Simulation summary

| Compound | Symmetry | Case | Theory | Remark | Density of states within about 0.2 eV of the Fermi level [states/eV per atom] |
|---|---|---|---|---|---|
| Pt2SnSi | Pmn21 | (100) surface, 5.4 Å film | r²SCAN | doubtful | 0.422 |